First-principles data

rhombohedral Cs6OCl4 in R-3c, Te_Cl center (8-fold site), 1 in every 16 substituted; r2SCAN; total spin moment per cell: 1 μB; maximum local spin moment: 0.267 μB